DFT results

At the DFT (PBEsol) level, LiCuO2 (No. 12) (at 2.5 GPa) shows a volume per atom of 9.0 Å³/atom.